Calculated properties

Q: What does CCSD(T)//ωB97X-D3(BJ) give for the gas-phase EI fragmentation Fe(O₂CH)₂ + e⁻ → [O₂CH]⁺ (rearrangement ion) + Fe(O₂CH) + 2e⁻ (remark: not checked against measurements; a ground state's spin is unsure)?
A: The thermochemical reaction threshold ΔE(0 K) is 12.59 eV.

Q: What does DFT-r2SCAN give for an O atom (bonded to 3 In at 2.08 to 2.20 Å) in In-Ga-O in the amorphous phase (In:Ga at. ratio 2:1) (quenched sample no. 6, free of defects) (remark: such values missed their lab check; a learned potential made the glass)?
A: The ¹⁷O NMR quadrupolar coupling parameter C_Q is 4.30 MHz and the EFG asymmetry parameter η is 0.41.

Q: What does optB86b-vdW on r2SCAN geometries give for the point defect Ga(B) in ZrB₂ [P6/mmm] (Δμi ≤ 0 and vacancy E_f ≥ 0 as the only bounds on the rich limits, no limits from other compounds) (remark: not checked against measurements; may not be converged with the cell's size)?
A: The heat of solution of bulk gallium at the Zr-rich limit is 1.32 eV and the heat of solution of bulk gallium at the B-rich limit is 2.90 eV.

Q: What does r2SCAN with half a core hole give for an O atom (neighbours Ga at 1.83 Å (which has 4 O), Zn at 1.89 Å (4 O), Ga at 1.90 Å (5 O)) in Ga-Zn-O in the amorphous phase (Ga:Zn at. ratio 1:1) (quenched structure 4, no defects, broadening of 1 eV, energy axis shifted so the ZnO peak matches experiment) (remark: such values missed their lab check; a learned potential made the glass)?
A: The O K-edge XANES peak energy (peak 5 of 5) is 545.3 eV.

Q: What does HSE06 on r2SCAN geometries give for an O atom (bonded to 1 In, 1 Ga and 2 Zn; 2.90 Å from the defect) at an O vacancy (charge +2; the missing O was bonded to 2 Ga and 1 Zn; nearest metals Ga at 2.0 Å, Zn at 2.1 Å, Zn at 2.7 Å, Ga at 3.2 Å and Ga at 3.2 Å) in amorphous multicomponent oxide with In, Ga and Zn cations in a mole ratio of 2:3:1 (remark: such values missed their lab check; a learned potential made the glass; includes a lasting rearrangement of the glass)?
A: The ¹⁷O NMR quadrupolar coupling parameter C_Q is 3.63 MHz.

Task: estimate the DFT-HSE06 result for the point defect Br(O) in rhombohedral YOF (remark: the carriers may be the host's own; a charge may not be stable; the host's gap may be too narrow; this method missed its lab check).
Answer: (-/0) CTL above the VBM 5.94 eV and (-/0) CTL below the CBM 0.70 eV

Task: estimate the harmonic transition-state theory on r2SCAN+rVV10//rev-vdW-DF2 result for the step 1,3-cyclohexadiene* → cyclo[CH₂CHCHCHCHCH]* + H* on Mo(110) bearing a precoverage of 5.3 Br atoms per nm² (1.12 nm² cell, chd: 1,3-cyclohexadiene) (remark: the same calculation in rev-vdW-DF2 missed its lab check on clean surfaces' barriers; the layer rearranges into a higher form than its reference, and a lower one may exist; may be too fast, as any rise to the separated fragments isn't counted).
Answer: 200 °C forward rate constant, log10(k/s⁻¹) 11.6, 300 °C forward rate constant, log10(k/s⁻¹) 11.9 and 400 °C forward rate constant, log10(k/s⁻¹) 12.1

Task: estimate the TASK on r2SCAN geometries result for MgZnO₂ (Pmc21) with 6.25% of the Mg sites occupied by In (1.3×10²¹ cm⁻³) (ordered alloy supercell, periodic charge-neutral doping, pristine r2SCAN lattice constants, SOC not included) (remark: not checked against measurements; the mass is rough, as the band is strongly mixed).
Answer: folding-corrected band slope dE/dk at the Fermi surface relative to the undoped band's 0.89

Task: estimate the HSE06 on r2SCAN geometries result for Te on As's site at the As core of the perfect 60° dislocation in GaAs [F-43m] (Burgers vector 1/2⟨110⟩, line along ⟨110⟩, glide plane (111), core structure: glide set, with a 5/7 ring and a single period, one defect per 16.0 Å of line) (remark: not checked against measurements).
Answer: ground-state charge of the core-segregated defect with EF at the middle of the band gap 1 e and lowest-formation-energy charge state in the bulk crystal, EF at midgap 1 e

Q: What does r2SCAN+rVV10 give for an isolated slab with 6 metal-atom layers built from bulk ferroelectric Pca21 Hf₀.₅Zr₀.₅O₂ in the (010) orientation (polar c axis, alternating Hf and Zr planes, 2 O adsorbed as peroxide on each surface per 27 Å² cell) (remark: the same calculation in HSE06 missed its lab check; the k-mesh can miss a band edge)?
A: The IP (bulk VBM, higher-vacuum-level side) is 9.36 eV and the bulk-based ionization potential (IP) of the surface with lower E_vac is 8.20 eV.

Q: What does RPBE//rev-vdW-DF2 give for SiH3Br adsorbed on Si-terminated HfSi(210) (axes b < c < a) (remark: the same calculation in rev-vdW-DF2 missed its lab check on binding energies; some starts fell apart, so it may be short-lived)?
A: The free energy of adsorption with harmonic vibrational contributions at 200 °C and 10 Pa is 0.41 eV, the free energy of adsorption with harmonic vibrational contributions at 300 °C and 10 Pa is 0.66 eV and the free energy of adsorption with harmonic vibrational contributions at 400 °C and 10 Pa is 0.91 eV.

Q: What does r2SCAN+rVV10 give for the TiC(100)-supported Sn_2 cluster (bare support) (most stable structure located, not reacted with the substrate) (remark: this method missed its lab check)?
A: The cluster binding energy per atom vs. separated adatoms on the surface (positive = bound) is 0.67 eV, the detachment energy of one atom to an isolated adatom is 1.35 eV and the Eb/n relative to isolated gas-phase atoms (positive = bound) is 3.54 eV.

Q: What does DFT-r2SCAN give for the point defect Mn(In) in cubic InAs [F4̄3m] (net charge: -1, number of unpaired electrons: 5)?
A: The Mn displacement from the ideal lattice site is 0.00 angstrom.

Task: estimate the ωB97X-D3(BJ) result for the transition state of the gas-phase protolysis TaH3Cp2 + CH3C(O)OH → TaH3(CH3C(O)O)Cp + CpH (singlet pathway).
Answer: length of the forming H–C bond 1.40 angstrom and forming-bond H-C Mayer BO 0.47

Task: estimate the r2SCAN ΔSCF on r2SCAN+rVV10 geometries result for a Si atom (bonded to 3 C and N) of intact adsorbed SiMe3(NMe2) on β-Ga₂O₃ (010) surface without adsorbates (coverage = 0.73/nm2) (remark: not checked against measurements; the surface is metastable, as it has a lower form).
Answer: Si 2p3/2 CLS (reference: Si bonded to N and 3 C in SiMe3(NMe2) vapor) 1.07 eV, initial-state contribution to the Si 2p3/2 XPS shift relative to Si bonded to N and 3 C in the isolated SiMe3(NMe2) molecule 2.04 eV and screening-induced part of the Si 2p3/2 core-level shift relative to the Si bonded to N and 3 C in free Me3SiNMe2 molecules -0.97 eV

Task: estimate the transition-state theory with Eckart tunneling on ωB97M-V//ωB97X-D3(BJ) result for the gas-phase ligand exchange MoHCl3 + SiH4 → MoH2Cl2 + SiH3Cl (remark: not checked against measurements).
Answer: common logarithm of the limiting high-pressure reaction probability per collision at 100 °C -16.7, common logarithm of the limiting high-pressure reaction probability per collision at 200 °C -13.9, common logarithm of the limiting high-pressure reaction probability per collision at 300 °C -12.1 and common logarithm of the limiting high-pressure reaction probability per collision at 400 °C -10.9

Task: estimate the ωB97X-D3(BJ) result for the gas-phase abstraction Pt(CH3)2(cod) + Br → Pt(CH2)(CH3)(cod) + HBr (cod: 1,5-cyclooctadiene).
Answer: distance between the C and H atoms of the reacting bond in the first reactant 1.10 angstrom, first-reactant Mayer bond order for the C–H bond that undergoes reaction 0.96, Hirshfeld atomic charge on platinum in reactant 1 0.36 e and Hirshfeld charge of the reaction-site C atom in the first reactant -0.27 e

Task: estimate the DFT-r2SCAN result for Sb_Si substitutional defect at the coincidence-site interface of tetragonal-phase WSi₂(110) and N-terminated TiN(111) (on the most open Si position, 1 solute per 0.71 nm², 4:9 surface-cell ratio, 0.2° in-plane rotation, TiN under 1.2% and 0.4% strain) (remark: not checked against measurements; an idealized interface, with no sites tried inside the TiN).
Answer: ΔE_seg from a substitutional site in bulk WSi₂ (negative = attractive) -1.79 eV

Task: estimate the rev-vdW-DF2//r2SCAN+rVV10 result for the reaction Zn* + 2 F* + 2 CH3CN(g) → Zn vacancy + ZnF2(CH3CN)2(g) at a top Zn atom (originally bonded to 5 F) on ZnF₂ (110) surface (A = 1.65 nm² per surface cell) (remark: not checked against measurements).
Answer: overall reaction energy per removed atom 2.15 eV

Q: What does DD-r2SCAN give for the point defect Cd(Ge) in rutile GeO₂ (minimum-energy configuration at every charge state) (remark: not checked against measurements)?
A: The (2-/-) CTL above the VBM is 2.01 eV, the pressure coefficient of ε(-1/-2) − EV is 15 meV/GPa and the pressure derivative of the (-1/-2) level depth below the conduction-band minimum is 37 meV/GPa.

Q: What does r2SCAN+rVV10 give for a (0001)-cut slab of B4 (wurtzite, P63mc) AlN with 6 cationic layers and vacuum on both sides (2×2 slab, positive and negative faces covered with NH₂⁻ and H⁺, respectively, at 1 per 33 Å² each) (remark: not checked against measurements; unsure, as the film's gap is nearly or fully closed in r2SCAN+rVV10; without spin, though a triplet is lower in r2SCAN+rVV10; it may have no barrier to the lower form; sensitive to the arrangement of H; only metastable)?
A: The vacuum level difference between the polar faces (positive minus negative) is -2.95 eV.

Task: estimate the ωB97X-D3(BJ) result for gaseous Cr(CO)4(CNMe)⁺ (quartet, cation of: tetracarbonyl(methyl isocyanide)chromium) (remark: a ground state's spin is unsure).
Answer: ZPVE 2.163 eV

Task: estimate the optB88-vdW//rev-vdW-DF2 result for the reaction Si₂Cl₆* → SiCl₂SiCl₃* + Cl* on Si-terminated PtSi(011) (axes b < a < c) precovered with 15.8 Si per nm² (lateral cell area: 1.58 nm²) (remark: the same calculation in rev-vdW-DF2 missed its lab check on clean surfaces' barriers; the search may have missed a lower arrangement of the layer; DFT didn't follow the whole path; it binds differently on the clean surface).
Answer: difference in gas-referenced transition-state energy between the covered and clean surfaces (covered − clean) -0.05 eV

Q: What does transition-state theory on r2SCAN+rVV10 give for the reaction O-H* + O-InMe2* → (O)2InMe* + CH4 (later ligand exchange; following O-H* + InMe3 → O-InMe2* + CH4; the grafted In is bonded to two O of the surface) on hydroxylated monoclinic HfO2(001), with 7.6 bridging OH per nm² (1.06 nm² cell) (remark: this method missed its lab check on barriers)?
A: The log₁₀(k/s⁻¹) for barrier crossing at 100 °C is 0.1, the log₁₀(k/s⁻¹) for barrier crossing at 200 °C is 3.0, the log₁₀(k/s⁻¹) for barrier crossing at 300 °C is 5.0 and the log₁₀(k/s⁻¹) for barrier crossing at 400 °C is 6.3.